| crystal | system | functional | remark | fraction of the band's vibrational character from the assigned motion [%] |
|---|---|---|---|---|
| α-cristobalite SiO2(101) with 4.9 single silanols per nm² | band of the Hf-O stretch of OH bonded to Hf (mixed with the motion of the slab's own bonds; the highest in wavenumber of 3 such; one mode per cell) at the reacting site before the step Hf-O-H* + SiCl4 → Hf-O-SiCl3* + HCl (earlier: HfCl4 binds at O-H and loses Cl as HCl, then H2O replaces the grafted group's Cl with OH, releasing HCl (three times)), 1.6 nm² cell | r²SCAN+rVV10 | less sure, as it couples to atoms that were held | 75 |